DFT results

crystal, system, theory, remark, result
amorphous indium gallium oxide with an atomic In:Ga ratio of 1:2, "O atom (bonded to 3 Ga; 3.76 Å from the defect) at interstitial H (charge -1; as a hydroxyl; nearest metals In at 2.5 Å, In at 2.5 Å, Ga at 2.5 Å, Ga at 2.6 Å and In at 2.6 Å)", HSE06 on r²SCAN geometries, "such values missed their lab check; a learned potential made the glass; metals trap two of the electrons, and in HSE06 such forms are almost never as stable as charge +1", ¹⁷O quadrupolar coupling constant C_Q 4.34 MHz
"amorphous multicomponent oxide with In, Ga and Zn cations in a mole ratio of 10:1:1", "O atom (bonded to 3 In and 1 Ga; 3.99 Å from the defect) at an O vacancy with one H 3.3 Å away (charge -1; as H on metal; the missing O was bonded to 2 Ga and 1 Zn; the metals nearest to the vacant site are Ga at 1.6 Å, In at 2.0 Å, Ga at 2.2 Å, Zn at 3.3 Å and In at 3.7 Å)", LAK on r²SCAN geometries, "such values missed their lab check; a learned potential made the glass; it may ionize in a larger cell; metals trap two of the electrons, and in HSE06 such forms are almost never as stable as charge +1; includes a lasting rearrangement of the glass; the sign means little, as η is near 1", ¹⁷O quadrupolar coupling constant C_Q 2.05 MHz
"amorphous multicomponent oxide with In, Ga and Zn cations in a mole ratio of 3:2:1", "O atom (bonded to 4 In at 2.06 to 2.20 Å), undefected host, quenched structure no. 6", r2SCAN, such values missed their lab check; a learned potential made the glass, ¹⁷O quadrupolar coupling constant C_Q -1.05 MHz; electric field gradient asymmetry parameter 0.14
amorphous In-Ga-Zn oxide (In:Ga:Zn = 1:4:1), "O atom (bonded to 1 In and 2 Ga; 3.68 Å from the defect) at interstitial H (charge -1; as a hydroxyl; nearest metals Ga at 2.2 Å, Ga at 2.7 Å, Ga at 2.7 Å, Ga at 2.8 Å and In at 3.0 Å)", HSE06 on r²SCAN geometries, "such values missed their lab check; a learned potential made the glass; metals trap two of the electrons, and in HSE06 such forms are almost never as stable as charge +1; includes a lasting rearrangement of the glass", ¹⁷O quadrupolar coupling constant C_Q 5.45 MHz